rev-vdW-DF2 run on adsorbed SiH₃SiH₂ on the Si-terminated tetragonal-phase MoSi₂(112) slab with a preadsorbed PF₃ coverage of 4.0 nm⁻², 1.24 nm² cell (remark: the surface itself rearranges; the layer rearranges into a lower form than its reference; an adsorbed state may be short-lived; the layer has a lower arrangement that the search missed; the search may have missed a lower arrangement of the layer) finished: shortest adsorbate-surface Si-Si bond length = 2.38 Å, longest intra-adsorbate Si-H bond length = 1.50 Å, d(Si–Si) in the adsorbate = 2.34 Å